At the optB86b-vdW level, HfZrO2 (P321) shows a computed bandgap energy of 0.0 eV.